Calculated properties

Q: What does RPBE//r²SCAN+rVV10 give for the reaction O-H* + O-BCl2* → (O)2BCl* + HCl (later ligand exchange; following O-H* + BCl3 → O-BCl2* + HCl; the grafted B is bonded to one O of the surface) on hydroxyl-covered α-Al2O3(0001) surface bearing 15.3 bridging OH groups nm⁻² (1.37 nm² cell) (remark: r2SCAN+rVV10 missed its lab check on barriers)?
A: The Ea is 0.51 eV, the reverse barrier from the adsorbed products is 0.96 eV and the maximum uphill energy along the full pathway through desorption, from any state to any later one is 0.57 eV.